{"compound": "InAl₂GaTeSe₃", "space_group": "Cm, #8", "method": "rVV10", "hole eff. mass (directional harmonic avg.) [mₑ]": 0.239, "Voigt–Reuss–Hill shear modulus [GPa]": 14.39, "VRH Young's modulus [GPa]": 36.71, "Γ-point frequency of the computational cell's topmost phonon branch [cm⁻¹]": 346.8, "energy relative to the composition-weighted average of InGa₃TeSe₃ and InAl₃TeSe₃ in their Cm forms [meV/atom]": -14.80, "Hill-averaged Poisson ratio": 0.276}
{"compound": "SnGeSi2O8", "space_group": "C2/m", "method": "DFT-LDA", "hole eff. mass (directional harmonic avg.) [mₑ]": 1.288}
{"compound": "Ga₂Se₅", "space_group": "I4/m, #87", "method": "r2SCAN+D3(BJ)-ATM", "remark": "doubtful", "hole eff. mass (directional harmonic avg.) [mₑ]": 0.610}
{"compound": "LiGaSeS", "space_group": "I2₁2₁2₁, #24", "method": "mBEEF", "hole eff. mass (directional harmonic avg.) [mₑ]": 0.649, "energy relative to the composition-weighted average of LiGaS₂ and LiGaSe₂ in their I4̄2d forms [meV/atom]": 6.709}
{"compound": "RbK₄AuSb₂", "space_group": "R3̄m, #166", "method": "PBEsol+D4+SOC", "hole eff. mass (directional harmonic avg.) [mₑ]": 0.625, "Voigt–Reuss–Hill shear modulus [GPa]": 6.24, "VRH Young's modulus [GPa]": 16.84, "stiffness matrix element C11 [GPa]": 35.14, "stiffness matrix element C12 [GPa]": 14.14}
{"compound": "SrCaNBr", "space_group": "R3m", "method": "r2SCAN meta-GGA", "remark": "doubtful", "hole eff. mass (directional harmonic avg.) [mₑ]": 2.725}
{"compound": "Bi₄Se₄I₃Br", "space_group": "Cm, #8", "method": "rVV10", "hole eff. mass (directional harmonic avg.) [mₑ]": 0.846, "Voigt–Reuss–Hill shear modulus [GPa]": 9.36, "VRH Young's modulus [GPa]": 24.45, "Γ-point frequency of the computational cell's topmost phonon branch [cm⁻¹]": 165.0, "energy relative to the composition-weighted average of BiSeI and BiSeBr in their P21/m forms [meV/atom]": 2.028, "Hill-averaged Poisson ratio": 0.306}
{"compound": "Ca₃Nb₂O₈", "space_group": "R3̄m, #166", "method": "GGA-PBEsol", "remark": "doubtful", "hole eff. mass (directional harmonic avg.) [mₑ]": 1.847}
{"compound": "LuSc₂InN₄", "space_group": "P4/mmm, #123", "method": "GGA-PBEsol", "remark": "doubtful", "hole eff. mass (directional harmonic avg.) [mₑ]": 0.206}
{"compound": "Mg₃GeSe₄", "space_group": "I4̄2m, #121", "method": "DFT-LDA", "hole eff. mass (directional harmonic avg.) [mₑ]": 0.740}
{"compound": "Hf₂N₂Se", "space_group": "Immm, #71", "method": "GGA-PBEsol", "hole eff. mass (directional harmonic avg.) [mₑ]": 0.279, "Voigt–Reuss–Hill shear modulus [GPa]": 63.26, "VRH Young's modulus [GPa]": 164.5, "relative total energy (P63/mmc phase taken as zero) [meV/atom]": 68.05, "Hill-averaged Poisson ratio": 0.300}
{"compound": "MgAg₂GeS₄", "space_group": "I4̄, #82", "method": "BEEF-vdW", "remark": "doubtful", "hole eff. mass (directional harmonic avg.) [mₑ]": 0.773}
{"compound": "Mg5SSe4", "space_group": "Immm", "method": "mBJ", "hole eff. mass (directional harmonic avg.) [mₑ]": 0.669}
{"compound": "CsNaY2Se4", "space_group": "P-6m2", "method": "GGA-PBEsol", "hole eff. mass (directional harmonic avg.) [mₑ]": 0.605, "Voigt–Reuss–Hill shear modulus [GPa]": 21.15, "VRH Young's modulus [GPa]": 53.93, "stiffness matrix element C11 [GPa]": 75.44, "stiffness matrix element C12 [GPa]": 24.04}
{"compound": "Na2HgSiS4", "space_group": "I-42m", "method": "GGA-PBEsol", "hole eff. mass (directional harmonic avg.) [mₑ]": 1.268, "stiffness matrix element C11 [GPa]": 49.77, "stiffness matrix element C12 [GPa]": 39.69, "stiffness matrix element C13 [GPa]": 29.25, "stiffness matrix element C33 [GPa]": 65.14}
{"compound": "CsKIn₂O₂", "space_group": "Cm, #8", "method": "DFT-LDA", "hole eff. mass (directional harmonic avg.) [mₑ]": 1.060, "Voigt–Reuss–Hill shear modulus [GPa]": 15.11, "VRH Young's modulus [GPa]": 38.33, "Hill-averaged Poisson ratio": 0.269, "longitudinal wave velocity of the polycrystalline aggregate [km s⁻¹]": 3.089}